First-principles data

Calculations on a Fe dopant on a Ga site in beta-gallia (charge -1, spin 2, on the Ga site with 6 O at a mean 2.00 Å, about Cs symmetry, nucleus: O with 2 Ga at 1.81 Å and 1 Fe at 2.01 Å, 2.01 Å from the atom with the most spin) with DD-PBE0 on HSE06 geometries yield an a_iso(¹⁷O) of -13.3 MHz, an anisotropic ¹⁷O hyperfine coupling constant b (A∥ = a + 2b) of -1.19 MHz, a ¹⁷O quadrupole coupling constant of 5.89 MHz and a N↑ − N↓ in the atom's Voronoi cell of 0.058 electrons.